Computed values

[r2SCAN+rVV10] zb-Al0.75Sc0.25N:Ca,Hf with Ca on 4.17% and Hf on 4.17% of cation sites, zero pressure, one Al32Sc12Hf2Ca2N48 SQS (remark: the same calculation in HSE06 missed its lab check): calculated VBM–CBM gap (counting any defect levels) = 2.83 eV
[DFT-LDA] Ti solute at the fcc Cu Σ5 (001) twist boundary, substitutional (Cu replaced), solute loading 3.13 atoms per nm² (remark: the functionals differ on the solute's moment): magnetic moment of the Ti solute = 0.00 μB